DFT results

Crystal; Case; Theory; Remark; Mean electronic polarisability at zero frequency [Å^3]
gaseous OsO2Cl2; name: dichlorodioxoosmium; ωB97M-V without VV10//ωB97X-D3(BJ); not checked against measurements; 10.6